Compound	Symmetry	System	Functional	Remark	Result	expt.
AlZn₂SrSi	I4mm	-	DFT-HSE06	-	density of states within about 0.2 eV of the Fermi level 0.190 states/eV per atom	-
Cu4HfTe4	I-42m	-	DFT-r2SCAN	-	calculated smallest direct gap 1.665 eV	-
K2MgCdAs2	P-4m2	-	DFT-PBEsol	-	shear modulus (Hill average) 18.65 GPa; Young's modulus (Hill average) 46.17 GPa; elastic constant C11 70.30 GPa; elastic constant C12 9.55 GPa; elastic constant C13 16.33 GPa	-
AlAg₂BTeSe₃	P1	-	DFT-PBEsol	-	shear modulus (Hill average) 20.71 GPa; Young's modulus (Hill average) 54.99 GPa; highest zone-centre vibration of the computed cell 556.1 cm⁻¹; energy of mixing from Ag2AlBSe4 and Ag2AlBTe4 in the I-4 structure 7.855 meV/atom; Poisson's ratio (Hill average) 0.328; longitudinal speed of sound in a polycrystal 3.750 km/s	-
NiCu₂ScB	P4/mmm	-	DFT-PBEsol	-	density of states within about 0.2 eV of the Fermi level 0.518 states/eV per atom; shear modulus (Hill average) 47.34 GPa; Young's modulus (Hill average) 128.9 GPa; elastic constant C11 324.4 GPa; elastic constant C12 63.41 GPa; elastic constant C13 74.61 GPa	-
HfZr2TiN2	Amm2	-	DFT-r2SCAN	-	volume 15.0 Å³ per atom	-
FeMn₂Ge	F4̄3m	-	DFT (LDA)	doubtful	net magnetic moment 0.52 μB per atom	-
V6PtZn	Pm-3	-	MACE-MPA-0 (machine-learned potential)	-	formation energy -0.20 eV per atom	-
ordered Sn₀.₆Ge₀.₂Si₀.₂	R3m	-	MS-B86bl	-	volume 29.8 Å³ per atom	-
molybdenum diarsenide	P6̄m2	-	DFT-r2SCAN	-	lowest optical phonon at the zone centre (negative if imaginary) 178.6 cm⁻¹	-
GaCu₂BS₄	I4̄	+4.5% axial strain in the [100] direction	DFT-HSE06	-	calculated band gap 2.95 eV	-
Ga2Al4N5P	P3m1	+0.75% biaxial strain in the (11-20) plane	DFT-HSE06	-	calculated band gap 0.00 eV	-
caesium dichlorobromide	R3̄m	-	DFT-PBEsol	-	static dielectric constant 8.2	-
bismuth(III) arsenate	I4₁/a	-1.5% (110) biaxial strain, out-of-plane dimension fixed	DFT-PBEsol	-	lowest optical phonon at the zone centre (negative if imaginary) 85.21 cm⁻¹; mean electronic relative permittivity 5.498; long-wavelength refractive index (mean over directions) 2.345	unstrained BiAsO4 (tetrarooseveltite, scheelite type, I41/a): refractive index = 2.2 (at 589 nm, mean index)
ordered Ba₀.₅Sr₀.₅Mg₂	Imm2	constrained to the BaSrAl₄ lattice	DFT-PBEsol	-	electron-phonon coupling constant λ 0.499; electrons' mean free path at 300 K 3.992 nm	-
Zn₃AuPt₂	P4/mmm	under 3 GPa pressure	DFT-r2SCAN	without LO-TO splitting	highest zone-center phonon frequency 215 cm⁻¹	-
AlScCu₂O₄	R3̄m	(1,1) superlattice	DFT-PBEsol	-	formation energy -2.23 eV per atom	-
AuNaC₂	C2/m	-	AFQMC	-	cohesive energy 4.714 eV/atom	-
AgEuTeF	P4/nmm	-	DFT-r2SCAN	-	formation energy -2.10 eV per atom	-
stannite Cu2ZnSiTe4	I-42m	at 6 GPa	PET-OMat-S (machine-learned potential)	without LO-TO splitting	highest zone-center phonon frequency 380 cm⁻¹	-
Ge₂O	P3̄m1	-	DFT-PBEsol	doubtful: it relaxed to a cell whose proportions differ from the given one's by over 8%; without LO-TO splitting	highest zone-center phonon frequency 229 cm⁻¹	-
titanium orthosilicate	F4̄3m	-	r2SCAN0	-	calculated band gap 7.08 eV	-
Zn₅CdTe₆	R3m	-	Stillinger-Weber (force field)	-	bulk modulus 50 GPa	-
In₂NSb	Pmc2₁	-	DFT-r2SCAN	-	density of states within about 0.2 eV of the Fermi level 0.188 states/eV per atom	-
lithium metaplumbate	C2/c	-	CAM-B3LYP	-	calculated band gap 5.60 eV	-
NbW₃C₄	Cmm2	-	DFT-r2SCAN	-	density 13.46 g/cm³; mean distance to the nearest neighbour 2.196 Å; lattice constant a 5.690 Å; lattice constant b 5.890 Å; lattice constant c 5.097 Å; mean distance from the Nb site to its 6 nearest neighbours 2.236 Å	-
Ti₂Hf₂CN₃	P3̄m1	constrained to the Hf₂Zr₂CN₃ lattice	DFT-PBEsol	-	resistivity at 300 K 43.2 μΩ cm	-
L21 GaMnCo₂	-	+1.6% axial strain in the [110] direction	MACE-MPA-0 (machine-learned potential)	-	lowest optical phonon at the zone centre (negative if imaginary) 198.1 cm⁻¹	-
CdCa₂S₃	Immm	-	DFT-PBEsol	-	bulk modulus 55 GPa	-
RhAgS₂	P3m1	-	SCAN	-	volume 18.0 Å³ per atom	-
PdYAs	P6₃mc	-	optB88-vdW	-	density of states within about 0.2 eV of the Fermi level 0.137 states/eV per atom	-
Ir3Ge	I4/mcm	-	DFT-HSE06	-	volume 14.1 Å³ per atom	-